optB88-vdW gives TaNb3Mo4 in Pmmm (+1.6% uniaxial strain along [010]) a calculated electronic band gap of 0.00 eV. r2SCAN predicts that LiAlSn2O6 in R3 (remark: doubtful) has a hole effective mass m$_h$* harmonically averaged over directions of 2.050 mₑ. PBEsol predicts that NbRuNiAl in P4mm, No. 99 has a volume per atom of 13.7 Å^3/atom. rVV10 predicts that Sc$_3$AsS$_2$Se$_4$ in Cm, No. 8 (+2.25% uniaxial deformation along [010], cell otherwise fixed) has an E$_{strain}$ of 3.765 meV/atom and a σ (uniaxial, tension positive) of 2.239 GPa. HSE06 gives Al7As5Sb2 in R3m (at 6 GPa) (remark: without LO-TO splitting) a maximum zone-center phonon frequency (no LO-TO splitting) of 420 cm^-1. rSCAN gives Hg3MgS4 in P-43m a conduction-band effective mass of 0.10 mₑ. r2SCAN gives TiReSSe$_3$ in P3m1, No. 156 an electronic DOS in a window of about ±0.2 eV centered on the Fermi energy of 0.557 states/eV per atom, a spin polarization near the Fermi level of 63.61 % and a maximum site-projected spin moment of 0.847 Bohr magnetons. LDA gives Y$_2$GaSi$_2$ in P4/mbm, No. 127 a formation energy from the elements of -0.78 eV per atom.